Computed values

Crystal & System & Theory & Remark & Core-level Ga 2p binding-energy shift (relative to its element's mean in the defect-free film) [eV] \\
\hline
low-density a-InGaZnO₄ (ρ = 5.53 g/cm³) & Ga atom (neighbours O at 1.79, 1.83, 1.89 and 1.95 Å; nearest metal Zn at 2.82 Å; 3.06 Å from the defect) at an O vacancy (charge +2; the missing O was bonded to 1 In and 2 Ga; nearest metals In at 2.3 Å, Ga at 2.5 Å, Zn at 2.9 Å, Ga at 3.1 Å and Ga at 3.5 Å) & HSE06 ΔSCF on r2SCAN geometries & not checked against measurements; a learned potential made the glass; without the cell's charged background, about 0.2 eV higher per unit of positive charge & 0.48 \\